1. a 3-atom Mo cluster on bare WC(0001), ending in W, lowest form found, unreacted with the surface: DFT (PBEsol) (remark: the same calculation in r2SCAN+rVV10 missed its lab check) Eb/n relative to isolated adatoms (positive = attractive) 0.35 eV, detachment energy of one atom to an isolated adatom 0.72 eV, E_f/atom, referenced to the bulk metal 1.16 eV, Eb = (E_slab + n E_atom − E_cluster/slab)/n 5.96 eV
2. supported Cu_2 cluster on a single layer of MoS2, putative global minimum, unreacted with the surface: r²SCAN+rVV10 (remark: this method missed its lab check) Eb/n relative to isolated adatoms (positive = attractive) 0.25 eV, detachment energy of one atom to an isolated adatom 0.50 eV, E_f/atom, referenced to the bulk metal 2.11 eV, Eb = (E_slab + n E_atom − E_cluster/slab)/n 2.03 eV
3. Cu_5 cluster on the clean RuO2(110) surface, putative global minimum, unreacted with the surface: DFT (PBEsol) (remark: the same calculation in r2SCAN+rVV10 missed its lab check; the slab's magnetism may be an artefact) Eb/n relative to isolated adatoms (positive = attractive) 0.94 eV, detachment energy of one atom to an isolated adatom 1.15 eV, E_f/atom, referenced to the bulk metal 0.67 eV, Eb = (E_slab + n E_atom − E_cluster/slab)/n 3.40 eV, dissociation energy into adsorbed 3-atom and 2-atom clusters 1.14 eV
4. Ta 2-atom cluster on the bare (001) face of tetragonal W2N (β-Mo2N-type), putative global minimum, unreacted with the surface: RPBE (remark: the same calculation in r2SCAN+rVV10 missed its lab check; rests on an intact structure that is metastable against reacting with the surface; the surface is metastable, as it has a lower form) Eb/n relative to isolated adatoms (positive = attractive) 0.18 eV, detachment energy of one atom to an isolated adatom 0.37 eV, E_f/atom, referenced to the bulk metal 1.51 eV, Eb = (E_slab + n E_atom − E_cluster/slab)/n 5.97 eV
5. Mn5 cluster adsorbed on the clean (-111) surface of monoclinic HfO2, putative global minimum, unreacted with the surface: rev-vdW-DF2 (remark: the same calculation in r2SCAN+rVV10 missed its lab check; rests on an intact structure that is metastable against reacting with the surface; a cluster changed between flat and heaped in this method; its magnetic state differs between methods) Eb/n relative to isolated adatoms (positive = attractive) 0.94 eV, detachment energy of one atom to an isolated adatom 1.74 eV
6. Ni_6 cluster on the clean NiAl(110) surface, putative global minimum, unreacted with the surface: r²SCAN+rVV10 (remark: this method missed its lab check) Eb/n relative to isolated adatoms (positive = attractive) 0.43 eV, E_f/atom, referenced to the bulk metal 0.77 eV, Eb = (E_slab + n E_atom − E_cluster/slab)/n 4.08 eV, dissociation energy into adsorbed 3-atom and 3-atom clusters 1.08 eV
7. Pt_3 on 2D hexagonal BN (monolayer), putative global minimum, unreacted with the surface: DFT (PBEsol) (remark: the same calculation in r2SCAN+rVV10 missed its lab check) Eb/n relative to isolated adatoms (positive = attractive) 1.39 eV, detachment energy of one atom to an isolated adatom 2.90 eV, E_f/atom, referenced to the bulk metal 2.92 eV
8. 3-atom Ag cluster on the TiN(111) surface terminated with a monolayer of F substituting for the next N layer, putative global minimum, unreacted with the surface: r²SCAN+rVV10 (remark: this method missed its lab check; an idealized termination) Eb/n relative to isolated adatoms (positive = attractive) 1.02 eV, detachment energy of one atom to an isolated adatom 1.35 eV, E_f/atom, referenced to the bulk metal 1.94 eV, Eb = (E_slab + n E_atom − E_cluster/slab)/n 1.24 eV
9. a 5-atom Al cluster on monolayer 1T-PtSe2, lowest form found, unreacted with the surface: r²SCAN+rVV10 (remark: this method missed its lab check; rests on an intact structure that is metastable against reacting with the surface) Eb/n relative to isolated adatoms (positive = attractive) 0.51 eV, detachment energy of one atom to an isolated adatom 0.68 eV, E_f/atom, referenced to the bulk metal 1.21 eV, Eb = (E_slab + n E_atom − E_cluster/slab)/n 2.53 eV, dissociation energy into adsorbed 3-atom and 2-atom clusters 1.38 eV
10. 2-atom Au nucleus on a Ti(0001) substrate, putative global minimum, unreacted with the surface: RPBE (remark: the same calculation in r2SCAN+rVV10 missed its lab check; the slab's magnetism may be an artefact) Eb/n relative to isolated adatoms (positive = attractive) -0.02 eV, detachment energy of one atom to an isolated adatom -0.05 eV, E_f/atom, referenced to the bulk metal -1.16 eV, Eb = (E_slab + n E_atom − E_cluster/slab)/n 3.62 eV
11. Rh_2 cluster on H-terminated Si0.5Ge0.5(100)-(2×1) (one H per dimer atom), lowest energy found, reactions with the surface allowed: HSE06+D3(BJ)//r²SCAN+rVV10 (remark: the same calculation in r2SCAN+rVV10 missed its lab check; an atom lies within the surface; it reacts with the surface, and a lower structure may well be missing) Eb/n relative to isolated adatoms (positive = attractive) 0.05 eV, Eb = (E_slab + n E_atom − E_cluster/slab)/n 4.35 eV
12. supported Co_6 cluster on a single layer of WSe2, putative global minimum, unreacted with the surface: r²SCAN+rVV10 (remark: this method missed its lab check; rests on an intact structure that is metastable against reacting with the surface) Eb/n relative to isolated adatoms (positive = attractive) 1.05 eV, detachment energy of one atom to an isolated adatom 1.82 eV, Eb = (E_slab + n E_atom − E_cluster/slab)/n 2.75 eV, dissociation energy into adsorbed 4-atom and 2-atom clusters 2.26 eV, dissociation energy into adsorbed 3-atom and 3-atom clusters 2.67 eV
13. Ru_6 cluster on the clean MgO(100) surface, putative global minimum, unreacted with the surface: r²SCAN+rVV10 (remark: this method missed its lab check) Eb/n relative to isolated adatoms (positive = attractive) 2.68 eV, detachment energy of one atom to an isolated adatom 3.97 eV, E_f/atom, referenced to the bulk metal 2.66 eV, Eb = (E_slab + n E_atom − E_cluster/slab)/n 4.01 eV, dissociation energy into adsorbed 4-atom and 2-atom clusters 5.14 eV, dissociation energy into adsorbed 3-atom and 3-atom clusters 5.12 eV
14. Ta_3 supported on Si(100)(2×1)-H, two H per dimer (one on each dimer atom), lowest energy found, reactions with the surface allowed: rev-vdW-DF2 (remark: the same calculation in r2SCAN+rVV10 missed its lab check; it reacts with the surface, and a lower structure may well be missing) Eb/n relative to isolated adatoms (positive = attractive) 1.42 eV, E_f/atom, referenced to the bulk metal 1.82 eV, Eb = (E_slab + n E_atom − E_cluster/slab)/n 6.44 eV
15. Ru_2 cluster on the clean GaN(10-10) surface, putative global minimum, unreacted with the surface: rev-vdW-DF2 (remark: the same calculation in r2SCAN+rVV10 missed its lab check) Eb/n relative to isolated adatoms (positive = attractive) 1.25 eV, detachment energy of one atom to an isolated adatom 2.49 eV, E_f/atom, referenced to the bulk metal 2.60 eV, Eb = (E_slab + n E_atom − E_cluster/slab)/n 4.56 eV
16. 6-atom Ag nucleus on a Cu(100) substrate, putative global minimum, unreacted with the surface: RPBE (remark: the same calculation in r2SCAN+rVV10 missed its lab check; a larger cell may hold a lower, longer shape) Eb/n relative to isolated adatoms (positive = attractive) 0.13 eV, detachment energy of one atom to an isolated adatom 0.16 eV, E_f/atom, referenced to the bulk metal -0.01 eV, Eb = (E_slab + n E_atom − E_cluster/slab)/n 2.02 eV, dissociation energy into adsorbed 4-atom and 2-atom clusters 0.14 eV, dissociation energy into adsorbed 3-atom and 3-atom clusters 0.10 eV